First-principles data

compound, symmetry, case, method, "μ_n from full matrix elements, maximum over axes [cm² V⁻¹ s⁻¹]", electron mobility perpendicular to the c axis [cm² V⁻¹ s⁻¹], electron mobility along [001] (tetragonal) or [0001] (trigonal or hexagonal) [cm² V⁻¹ s⁻¹], n-type weighted mobility μ_n(m_d*/m_0)^(3/2) [cm² V⁻¹ s⁻¹], electron momentum relaxation time [fs], thermopower magnitude at an electron density of 10¹⁸ cm⁻³ from the same model [μV K⁻¹]
I2Pb2Te, P3m1, carriers: electrons, "PBEsol, with HSE06's band energies", 270, 270, 1, 32, 17, 330